Computed values

| Formula | Symmetry | System | Theory | Remark | Result |
|---|---|---|---|---|---|
| orthorhombic Al3GaSbPAs2 | Imm2 | Imm2-type order, 100% pairs of dissimilar atoms | BEEF-vdW | - | reciprocal of the direction-averaged inverse hole effective mass 0.219 m_e |
| hexagonal InS (indium monosulfide) | P63/mmc | P = 2 GPa | r2SCAN+D3(BJ) | - | reciprocal of the direction-averaged inverse hole effective mass 0.322 m_e |
| tetragonal Sn3MgO4 | P4mm | P = 2 GPa | revTPSS | - | reciprocal of the direction-averaged inverse hole effective mass 0.959 m_e |
| orthorhombic N (nitrogen) | Immm | - | r2SCAN+D3(BJ) | doubtful | reciprocal of the direction-averaged inverse hole effective mass 5.696 m_e |
| orthorhombic BaSi2 | Pnma | +3.6% biaxial strain in the (100) plane | DFT (r2SCAN) | - | reciprocal of the direction-averaged inverse hole effective mass 0.566 m_e; average in-plane stress (tensile positive) 2.066 GPa |
| hexagonal AsF3 (arsenic(III) fluoride) | P63/mmc | - | DFT (PBEsol) | - | reciprocal of the direction-averaged inverse hole effective mass 1.464 m_e; median optical transition energy 6.258 eV |
| tetragonal RhRb5TeO2 | P4/mmm | - | BEEF-vdW | doubtful | reciprocal of the direction-averaged inverse hole effective mass 4.263 m_e |
| 2H-strontium nickelate | - | uniaxial [1-100] strain of -3% | r2SCAN+rVV10 | doubtful | reciprocal of the direction-averaged inverse hole effective mass 3.928 m_e |